Simulation summary

When the (100) face of PtSnTe (space group Pca2<sub>1</sub>, orthorhombic) (9.7 Å film) is calculated with r2SCAN+SOC, the density of states within about 0.2 eV of the Fermi level is 0.306 states/eV per atom.